zinc-blende GeSi, substitutional La on the Si site (LaSi), in the growth that favours it most | r2SCAN with HSE06 band edges | midgap formation energy: 3.89 eV
orthorhombic Mg1 O6 Pd1 Pt2 in #65, Pd-on-Mg antisite (PdMg), in equilibrium with the phases into which the crystal would decompose | r2SCAN with HSE06 band edges | midgap formation energy: 1.08 eV
monoclinic Cd1 Cu1 Ga1 S3 in #8, substitutional Tm on the Cd site (TmCd), in the growth that favours it most | r2SCAN with HSE06 band edges | midgap formation energy: 1.26 eV
trigonal cesium hexafluorozirconate in #164, substitutional Ba on the Cs site (BaCs), in the growth that favours it most | r2SCAN with HSE06 band edges (remark: further charges may be stable) | midgap formation energy: -1.92 eV
Li2In2SiSe6 in Cc, In on Si's site, in the growth that favours it most | r2SCAN+rVV10 with HSE06 band edges | midgap formation energy: 1.24 eV
orthorhombic Cd1 S1 Te4 Zn4 in #44, substitutional Li on the Zn site (LiZn), site 4d at 0 0.41 0.05, in the growth that favours it most | r2SCAN+rVV10 with HSE06 band edges | midgap formation energy: -0.03 eV
Sc3InS6 in R3, interstitial Sc, in the growth that favours it most | r2SCAN with HSE06 band edges (remark: further charges may be stable) | midgap formation energy: -0.09 eV
tetragonal Al3 As2 Cu1 Se2 in #115, missing Cu atom (VCu), in the growth that favours it most | r2SCAN with HSE06 band edges | midgap formation energy: 0.03 eV
hexagonal Rb2 Se2 in #189, H in an interstitial position (Hᵢ), in the growth that favours it most | r2SCAN+rVV10 with HSE06 band edges (remark: further charges may be stable) | midgap formation energy: 0.90 eV
CaAlSiO4F in C2/c, N on O's site, site 8f at 0.1 0.21 0.61, in the growth that favours it most | r2SCAN with HSE06 band edges | midgap formation energy: 2.03 eV
LaVO4 in P21/c, Zr on La's site, in the growth that favours it most | r2SCAN with HSE06 band edges (remark: further charges may be stable) | midgap formation energy: 0.63 eV
tetragonal Al2 Si1 Te1 in #122, substitutional Mn on the Al site (MnAl), in the growth that favours it most | r2SCAN+rVV10 with HSE06 band edges (remark: further charges may be stable) | midgap formation energy: 1.83 eV
hexagonal zinc telluride in #186, substitutional Ho on the Zn site (HoZn), site 2b at 1/3 2/3 0.38, in the growth that favours it most | r2SCAN+rVV10 with HSE06 band edges | midgap formation energy: 1.68 eV
tetragonal La4 O7 Se3 Si2 in #141, Se-on-Si antisite (SeSi), in the growth that favours it most | r2SCAN with HSE06 band edges | midgap formation energy: 4.25 eV
rhombohedral Al1 In1 Sb2 in #160, missing Al atom (VAl), in the growth that favours it most | r2SCAN+rVV10 with HSE06 band edges | midgap formation energy: 1.59 eV
Mg6Se5S in C2/m, S on Se's site, site 4g at 0 0.33 0, in the growth that favours it most | r2SCAN with HSE06 band edges | midgap formation energy: 0.05 eV
monoclinic Al1 Ge1 S3 Tl1 in #11, Al-on-Ge antisite (AlGe), in the growth that favours it most | r2SCAN with HSE06 band edges (remark: further charges may be stable) | midgap formation energy: 1.14 eV
trigonal Ba2 Ca1 Te3 in #164, substitutional I on the Te site (ITe), site 2d at 1/3 2/3 0.86, in the growth that favours it most | r2SCAN+rVV10 with HSE06 band edges | midgap formation energy: -0.86 eV
CdZnTe2 in Cm, Te on Zn's site, site 2a at 0.49 0 0.49, in the growth that favours it most | r2SCAN+rVV10 with HSE06 band edges | midgap formation energy: 1.31 eV
CdZnSe2 in P3m1, Se on Cd's site, in the growth that favours it most | r2SCAN+rVV10 with HSE06 band edges (remark: further charges may be stable) | midgap formation energy: 1.47 eV
tetragonal Bi1 Ga1 Pt2 Zr2 in #122, substitutional C on the Bi site (CBi), in the growth that favours it most | r2SCAN with HSE06 band edges | midgap formation energy: 5.23 eV
hexagonal diamond silicon, interstitial Si (Siᵢ), in the growth that favours it most | r2SCAN with HSE06 band edges (remark: further charges may be stable) | midgap formation energy: 3.76 eV
garnet-type Ca₃In₂Si₃O₁₂, H in an interstitial position (Hᵢ), in the growth that favours it most | r2SCAN with HSE06 band edges | midgap formation energy: 1.15 eV
delafossite LaCuO2 in R-3m, La vacancy, in the growth that favours it most | r2SCAN with HSE06 band edges (remark: further charges may be stable) | midgap formation energy: 2.43 eV